Task: estimate the r²SCAN result for TaNb4Ni4P4 (I4/m).
Answer: colour CIELAB (L*) 77, colour CIELAB (a*) 1, colour CIELAB (b*) 1 and colour CIELAB (C*) 1